Crystal; Symmetry; System; Functional; Remark; Result
Nb3Rh7; P-1; neutral Nb-on-Rh antisite (site 1 of 4), 30-atom cell; HISS; -; average DOS within approximately ±0.4 eV of the Fermi level 0.467 states/eV per atom
Co2ZrSi2; I4/mmm; -; HSEsol; -; average DOS within approximately ±0.4 eV of the Fermi level 0.292 states/eV per atom
Sn2GeSi9; P3m1; neutral Sn vacancy (next to 3 Ge and 1 Si), 48-atom cell; mBEEF; -; average DOS within approximately ±0.4 eV of the Fermi level 0.160 states/eV per atom
platinum ditelluride; #12; niobium at the platinum position, 1 in 12; vdW-DF2; -; average DOS within approximately ±0.4 eV of the Fermi level 0.405 states/eV per atom
In3GaN2As2; Amm2; Si substituting for Ga, 1 in 4; r²SCAN+SOC; -; average DOS within approximately ±0.4 eV of the Fermi level 0.096 states/eV per atom
Pt4Pd3Sb; #12; -; r²SCAN; -; average DOS within approximately ±0.4 eV of the Fermi level 0.945 states/eV per atom
manganese; #225; substitutional chromium atom, 1 in 27; HSE; -; average DOS within approximately ±0.4 eV of the Fermi level 0.681 states/eV per atom
LaV2Si2C; #123; lead at the silicon position, 1 in 8; r²SCAN+SOC; -; average DOS within approximately ±0.4 eV of the Fermi level 0.627 states/eV per atom
Zr4TiC5; #12; -; MS-B86bl; -; average DOS within approximately ±0.4 eV of the Fermi level 0.155 states/eV per atom
TiTaC2; #123; neutral missing carbon atom (next to 2 Ta and 4 Ti), 32-atom cell; GGA-PBEsol; doubtful; average DOS within approximately ±0.4 eV of the Fermi level 0.290 states/eV per atom
ScCo2Zn; #63; -; vdW-DF-cx; -; "average DOS within approximately ±0.4 eV of the Fermi level 1.102 states/eV per atom; largest single-site spin moment (m_max) 0.004 Bohr magnetons"
Cu2NiAl3; #123; -; GGA-PBEsol; -; average DOS within approximately ±0.4 eV of the Fermi level 0.225 states/eV per atom